## InAl7N8 (Cm), Sr on In's site, an ordered alloy
DD-RSH-CAM results
nearest-neighbour Sr–N distance, charge state +2: 2.25 Å
Sr dopant offset from the lattice site at q = +2: 0.15 Å
nearest-neighbour Sr–N distance, charge state +1: 2.27 Å
Sr dopant offset from the lattice site at q = +1: 0.19 Å
nearest-neighbour Sr–N distance, charge state 0: 2.26 Å
Sr dopant offset from the lattice site at q = 0: 0.16 Å